DFT results

added silver atom in amorphous SiO₂ of normal density made by bond switching, averaged over cells with only the lowest-energy site of each counted
functional: DD-PBE0 on r2SCAN geometries
remark: not checked against measurements; the glass is a bond-switching model
(2+/+) level relative to the valence band maximum: 0.35 eV
(+/0) level relative to the valence band maximum: 7.01 eV
(0/-) level relative to the valence band maximum: 8.00 eV